Calculated properties

F-terminated Si(110) (one F per surface Si atom), etch step (*Si)SiF3 + H2O(g) → *SiH + SiF3(OH)(g) (H2O breaking the last Si-Si back bond; once the site has reacted with 2 F2), simulation box with 1.25 nm² in-plane area by r2SCAN+rVV10 (remark: this method missed its lab check on barriers) -> activation barrier relative to the adsorbed reactants 0.85 eV, transition-state energy relative to the separated reactants 0.60 eV
(0001) surface of AlN, hydrogen-terminated away from the reaction site, reaction OH* + H* → H2O(g) (recombinative desorption) at two neighbouring top atoms (Al-OH and Al-H), 0.75 ML H coverage, 1.00 nm² surface cell by HSE06-D3(BJ)//r2SCAN+rVV10 (remark: r2SCAN+rVV10 missed its lab check on barriers; a higher saddle may lie on the way) -> activation barrier 2.27 eV, backward barrier from the adsorbed products 0.18 eV, overall energy barrier including desorption (largest rise from any state to a later one) 4.01 eV
NH₂/NH-terminated β-Si₃N₄(101̄0) (4.5 and 4.5 nm⁻², respectively), reaction N-H* + WF6 → N-WF5* + HF (first ligand exchange), simulation box cross-sectional area: 1.32 nm2 by HSE06-D3(BJ)//r2SCAN+rVV10 (remark: r2SCAN+rVV10 missed its lab check on barriers; other bonds change too) -> energy barrier relative to the adsorbed reactants 0.91 eV, transition-state energy relative to the separated reactants -0.32 eV, backward activation energy from the adsorbed product complex 1.31 eV, overall energy barrier including desorption (largest rise from any state to a subsequent one) 0.91 eV
Ag(111) clean surface, reaction ZnEt2 → ZnEt* + Et* (dissociative adsorption), slab model with a 1.15 nm² lateral cell by RPBE//r2SCAN+rVV10 (remark: r2SCAN+rVV10 missed its lab check on barriers) -> activation barrier relative to the adsorbed state 0.28 eV, transition-state energy relative to the separated reactants 0.82 eV, activation energy of the reverse reaction 0.14 eV, overall energy barrier (largest rise from any state to a later one) 0.82 eV
a-SiO₂ surface, OH coverage 4.1 nm⁻², reaction O-H* + O-TiBr3* → (O)2TiBr2* + HBr (later ligand exchange; following O-H* + TiBr4 → O-TiBr3* + HBr; the grafted Ti is bonded to one O and one OH of the surface), slab model with a 1.45 nm² lateral cell by r2SCAN+rVV10 (remark: this method missed its lab check on barriers; one patch of a glass that a learned potential made) -> activation barrier 0.59 eV, backward barrier from the adsorbed products 0.38 eV
amorphous InGaZnO₄ with 6.9 × 10¹⁴ OH groups/cm², reaction O-H* + In(NMe2)3 → O-In(NMe2)2* + HNMe2 (first ligand exchange), simulation box cross-sectional area: 1.16 nm2 by rev-vdW-DF2//r2SCAN+rVV10 (remark: r2SCAN+rVV10 missed its lab check on barriers; a barrierless path may exist; a higher saddle may lie on the way; a lower path may exist; one patch of a glass that a learned potential made) -> energy barrier relative to the adsorbed reactants 0.72 eV, transition-state energy relative to the separated reactants -2.20 eV, backward activation energy from the adsorbed product complex 0.12 eV
hydrogen-terminated diamond(100) (2×1), a single H on every dimer atom, etch step (*C)2(*CH)CH + H(g) → (*C)(*CH)CH2 + *C• (H• breaking the C-C back bond), periodic surface cell, 1.01 nm² in area by r2SCAN+rVV10 (remark: this method missed its lab check on barriers; semilocal DFT tends to lower or remove radicals' barriers) -> activation barrier relative to the adsorbed state 1.57 eV, transition-state energy relative to the separated reactants 1.48 eV, activation energy of the reverse reaction 0.97 eV, overall barrier (largest rise from any state to a later one) 1.57 eV
bare NiO(100), etch step *OH + *OH → *O + H2O(g) (H2O forming from OH and a neighbouring OH; once the site has reacted with 2 HBr), 1.38 nm² cell by ωB97M-V//r2SCAN+rVV10 (remark: not checked against measurements; no Hubbard U; the initial surface may have a lower form) -> activation barrier 2.08 eV, backward barrier from the adsorbed product state 0.54 eV
HfF₄ (100), ligand transfer F* + SiBr4 → Br* + SiFBr3, which hands Br to a top Hf atom (originally bonded to 6 F), periodic surface cell, 1.52 nm² in area by ωB97M-V//r2SCAN+rVV10 (remark: r2SCAN+rVV10 missed its lab check on barriers) -> activation barrier relative to the adsorbed state 0.82 eV, transition-state energy relative to the separated reactants 0.18 eV, backward barrier from the adsorbed product state 0.98 eV
clean adatom-covered Ge(111)-(2×2) surface, reaction Si3H8(g) → Si2H5* + SiH3* (dissociative adsorption; Si2H5 goes to the Ge rest atom and SiH3 to the Ge adatom) at an adatom and the nearest rest atom (bare Ge and bare Ge), slab model with a 1.66 nm² lateral cell by rev-vdW-DF2//r2SCAN+rVV10 (remark: r2SCAN+rVV10 missed its lab check on barriers) -> activation barrier relative to the adsorbed state 0.80 eV, transition-state energy relative to the separated reactants 0.34 eV, activation energy of the reverse reaction 1.44 eV, overall energy barrier (largest rise from any state to a later one) 0.80 eV
bare r-TiO₂(110) (r = rutile), ligand transfer O* + PCl3 → O-PCl2* + Cl*, which hands Cl to a top Ti atom (originally bonded to 5 O), periodic surface cell, 1.15 nm² in area by r2SCAN+rVV10 (remark: not checked against measurements; a higher saddle may lie on the way; a lower path may exist; a spin crossing wasn't calculated; its electronic state is in doubt; other bonds change too; sensitive to the slab's thickness; the saddle covers only a later part of the step; the surface has already gained unpaired spins) -> activation barrier relative to the adsorbed state 0.01 eV, overall barrier (largest rise from any state to a later one) 0.01 eV
clean GaP(110), etch step (*P)2(*PH)GaCl → the surface without it + GaCl(g) (GaCl leaving; once the site has reacted with 1 HCl), periodic surface cell, 1.25 nm² in area by r2SCAN+rVV10 (remark: not checked against measurements; a spin crossing wasn't calculated; a structure isn't fully relaxed; it's only for a move to another site; its electronic state is in doubt; the saddle may be that of another motion) -> activation barrier 3.16 eV, backward barrier from the adsorbed product state 1.15 eV
otherwise clean adatom-reconstructed Ge(111)-2×2 surface, reaction F* + H* → HF(g) (recombinative desorption) at an adatom and the nearest rest atom (Ge-F and Sn-H), slab model with a 1.66 nm² lateral cell by RPBE//r2SCAN+rVV10 (remark: r2SCAN+rVV10 missed its lab check on barriers) -> activation barrier 1.11 eV, backward barrier from the adsorbed products 0.87 eV
hydroxylated m-HfO₂(1̄11) slab carrying 2.3 terminal OH and 2.3 bridging OH groups per square nanometre, reaction O-AlEt2* + H2O → O-AlEt(OH)* + C2H6 (co-reactant's ligand exchange; following O-H* + AlEt3 → O-AlEt2* + C2H6; the grafted Al is bonded to one O and one OH of the surface), simulation box cross-sectional area: 1.31 nm2 by HSE06-D3(BJ)//r2SCAN+rVV10 (remark: r2SCAN+rVV10 missed its lab check on barriers; a higher saddle may lie on the way; the barrier may be largely the molecule's release from another site) -> energy barrier relative to the adsorbed reactants 1.10 eV, transition-state energy relative to the separated reactants -0.24 eV, backward activation energy from the adsorbed product complex 2.25 eV
amorphous phase of Zn₂SiO₄, reaction Zn-O + H2 → Zn-H + H-O of one molecule with one Zn-O bond, for one 3.4 Å bond chosen for a low-energy transition state, attacked Zn bonded to 3 O, leaving O bonded to 1 Si and 1 Zn at 107° and 120° to that bond by PBE0-D3(BJ) on r2SCAN+rVV10 geometries (remark: barely checked against measurements; a learned potential made the glass; other bonds change too; probably about 0.2 eV too low, to judge by coupled cluster on molecules; the search is unsure in glasses with a metal; reducing the cations instead may be far more favourable; the attacked bond doesn't fully break) -> activation energy relative to the molecule's lowest-energy state next to the bond 0.09 eV
hydroxylated α-Al2O3(0001), with 15.3 bridging OH per nm², reaction O-H* + Pt(MeCp)Me3 → O-Pt(MeCp)Me2* + CH4 (first ligand exchange), 1.37 nm² cell by r2SCAN+rVV10 (remark: this method missed its lab check on barriers) -> energy barrier relative to the adsorbed reactants 2.18 eV, transition-state energy relative to the separated reactants 1.40 eV, backward activation energy from the adsorbed product complex 1.94 eV, overall energy barrier including desorption (largest rise from any state to a subsequent one) 2.18 eV
clean InP(110), etch step *PH2 + *PH → *P + PH3(g) (PH3 forming from PH2 and a neighbouring PH; once the site has reacted with 3 HBr), periodic surface cell, 1.47 nm² in area by ωB97M-V//r2SCAN+rVV10 (remark: not checked against measurements; a higher saddle may lie on the way; the initial surface may have a lower form; the reference surface relaxed to a lower form; the saddle covers only a later part of the step) -> activation barrier 1.26 eV
MgF₂ (110), ligand transfer F* + SOCl2 → Cl* + SOFCl, which hands Cl to a top Mg atom (originally bonded to 5 F), periodic surface cell, 1.58 nm² in area by ωB97M-V//r2SCAN+rVV10 (remark: r2SCAN+rVV10 missed its lab check on barriers; a lower path may exist) -> activation barrier relative to the adsorbed state 1.19 eV, transition-state energy relative to the separated reactants 0.04 eV, backward barrier from the adsorbed product state 0.17 eV
otherwise bare Si(001)-2×1 with a single-atomic-layer Ge termination, reaction SiH2Cl* → SiH2* + Cl* (decomposition of an adsorbed fragment; the group's Cl moves to a surface Ge atom that is three or more bonds from its site, and its Si atom bonds to a surface Ge atom that is two bonds from its site) at the two atoms of one dimer (Ge-SiH2Cl and Ge-Cl), slab model with a 2.36 nm² lateral cell by r2SCAN+rVV10 (remark: this method missed its lab check on barriers; the reference surface relaxed to a lower form) -> activation barrier 0.75 eV, activation energy of the reverse reaction 0.38 eV
otherwise H-covered 4H-SiC(0001) with bilayer steps, reaction SiH2Cl* + H* → SiH2* + HCl(g) (elimination from an adsorbed fragment; the group's Cl leaves with the other site's H, and its Si atom bonds to that site) at an atom of a step's edge and a top atom bonded to it (C-SiH2Cl and Si-H), 2.62 nm² cell by HSE06-D3(BJ)//r2SCAN+rVV10 (remark: not checked against measurements; the reference surface relaxed to a lower form) -> activation barrier 2.88 eV
amorphous phase of GeS₂, reaction Ge-S + NH3 → Ge-NH2 + H-S of one molecule with one Ge-S bond, for one representative 2.22 Å Ge–S bond, attacked Ge coordinated by 4 S, leaving S by 2 Ge, Ge–S–Ge angle 100° by PBE0-D3(BJ) on r2SCAN+rVV10 geometries (remark: barely checked against measurements; a learned potential made the glass; other bonds change too; probably about 0.2 eV too low, to judge by coupled cluster on molecules; the highest of 2 saddles; includes the molecule's move from another atom, where it may react more easily) -> activation energy relative to the molecule's lowest-energy state next to the bond 1.23 eV
adsorbate-free GaAs(001)-β2(2×4), reaction Sb(CH3)3(g) → Sb(CH3)2* + CH3* (dissociative adsorption; Sb(CH3)2 goes to the As atom and CH3 to the Ga atom) at a threefold atom at the trench's edge and the dimer atom that it bears (bare Ga and bare As), slab model with a 2.55 nm² lateral cell by r2SCAN+rVV10 (remark: this method missed its lab check on barriers; a higher saddle may lie on the way; a lower path may exist) -> activation barrier relative to the adsorbed state 1.76 eV, transition-state energy relative to the separated reactants 0.55 eV, activation energy of the reverse reaction 1.97 eV
amorphous phase of Si₂N₂O, reaction Si-O + CH3OH → Si-OCH3 + H-O of one molecule with one Si-O bond, at the bond with the most stable TS found by r2SCAN on r2SCAN+rVV10 geometries (remark: barely checked against measurements; a learned potential made the glass; probably about 0.2 eV too low, to judge by coupled cluster on molecules; the attacked bond doesn't fully break) -> activation energy relative to the molecule's lowest-energy state next to the bond 0.58 eV
beta-ZrF₄ (100), ligand transfer F* + Ga(NMe2)3 → NMe2* + GaF(NMe2)2, which hands NMe2 to a top Zr atom (originally bonded to 6 F), periodic surface cell, 1.54 nm² in area by HSE06-D3(BJ)//r2SCAN+rVV10 (remark: r2SCAN+rVV10 missed its lab check on barriers; a lower path may exist) -> activation barrier relative to the adsorbed state 0.66 eV, transition-state energy relative to the separated reactants -1.12 eV, backward barrier from the adsorbed product state 0.10 eV
bare (111)B face of InAs reconstructed with 2×2 periodicity, reaction In(CH3)3(g) → In(CH3)2* + CH3* (dissociative adsorption) at two atoms of one trimer (bare As and bare As), slab model with a 1.92 nm² lateral cell by HSE06-D3(BJ)//r2SCAN+rVV10 (remark: r2SCAN+rVV10 missed its lab check on barriers) -> activation barrier relative to the adsorbed state 1.31 eV, transition-state energy relative to the separated reactants 0.44 eV, overall energy barrier (largest rise from any state to a later one) 1.31 eV
amorphous phase of GeSe, reaction Ge-Ge + CH3OH → Ge-OCH3 + H-Ge of one molecule with one Ge-Ge bond, at the bond with the most stable TS found by r2SCAN on r2SCAN+rVV10 geometries (remark: barely checked against measurements; a learned potential made the glass; probably about 0.2 eV too low, to judge by coupled cluster on molecules; a higher saddle may lie on the way) -> activation energy relative to the molecule's lowest-energy state next to the bond 0.63 eV
fluorinated bixbyite Y2O3(111), with 3.1 bridging F per nm², etch step *YF2 + *O + HF(g) + HF(g) → *YF2-F + *O-H + HF(g) (HF splitting its H-F bond over YF2 and O, with a second HF as the proton's relay), 1.94 nm² cell by r2SCAN+rVV10 (remark: not checked against measurements; a barrierless path may exist; a higher saddle may lie on the way; no saddle was found) -> energy barrier measured from the path's initial state 1.31 eV
clean (110) surface of InSb, reaction PH3(g) → PH2* + H* (dissociative adsorption; PH2 goes to the In atom and H to the Sb atom) at two bonded surface atoms (bare In and bare Sb), slab model with a 1.80 nm² lateral cell by HSE06-D3(BJ)//r2SCAN+rVV10 (remark: r2SCAN+rVV10 missed its lab check on barriers) -> activation barrier relative to the adsorbed state 1.55 eV, transition-state energy relative to the separated reactants 0.75 eV, activation energy of the reverse reaction 1.13 eV
bare (111) facet of bixbyite-structured In₂O₃, ligand transfer O* + SOF2 → O-SOF* + F*, which hands F to a top In atom (originally bonded to 5 O), periodic surface cell, 1.78 nm² in area by RPBE//r2SCAN+rVV10 (remark: not checked against measurements; a higher saddle may lie on the way; a ligand has nearly transferred in the adsorbed state) -> activation barrier relative to the adsorbed state 0.71 eV, overall barrier (largest rise from any state to a later one) 0.95 eV
bare GaN(10-10), etch step SOCl2(g) → Cl (on 1 Ga) + SOCl (on 1 Ga and 1 N) (SOCl2 breaking its S-Cl bond), 0.99 nm² cell by r2SCAN+rVV10 (remark: not checked against measurements; no saddle was found; the barrier from the intact adsorbed state is unknown) -> energy barrier measured from the path's initial state 0.00 eV
clean TiN(100), reaction CoCp(CO)2 → Co(C5H5)(CO)* + CO* (dissociative adsorption), slab model with a 1.16 nm² lateral cell by RPBE//r2SCAN+rVV10 (remark: r2SCAN+rVV10 missed its lab check on barriers; its electronic state is in doubt) -> activation barrier relative to the adsorbed state 0.34 eV, transition-state energy relative to the separated reactants 0.76 eV, activation energy of the reverse reaction 0.06 eV, overall energy barrier (largest rise from any state to a later one) 0.76 eV
borophosphosilicate glass with three B and two P to 14 Si (modelled as Si28B6P4O75), reaction B-O + CH3OH → B-OCH3 + H-O of one molecule with one B-O bond, mean over 3 typical bonds by PBE0-D3(BJ) on r2SCAN+rVV10 geometries (remark: barely checked against measurements; the glass is a bond-switching model; probably about 0.2 eV too low, to judge by coupled cluster on molecules; at some sites the attacked bond doesn't fully break; at some sites it includes the molecule's move from another atom, where it may react more easily) -> activation energy relative to the molecule's lowest-energy state next to the bond 1.67 eV